Simulation summary

When the initial uptake of (1,3-cyclohexadiene)(p-cymene)ruthenium with no inhibitor on Cu2O(100) (native Cu oxide model, 5.6 bridging OH/nm²) vs. a-SiO2 (4.1 OH/nm²) (10 Pa precursor partial pressure) is calculated with transition-state theory on r2SCAN+rVV10 (no better than guessing on published processes) (remark: this method missed its lab check on sticking probabilities; first steps on ideal surfaces, not a film's selectivity; one patch of a glass that a learned potential made; the limits are for a further step that takes 1 s or no time; the slab has a lower form; this approach missed its lab check on selectivity; uptake on SiO2 may be too low; uptake on oxidised Cu is rough), the lower limit of log10 of the uptake rate on oxidised Cu over that on SiO2 at 150 °C is -6.9, the lower limit of log10 of the uptake rate on oxidised Cu over that on SiO2 at 250 °C is -5.4 and the lower limit of log10 of the uptake rate on oxidised Cu over that on SiO2 at 350 °C is -4.3.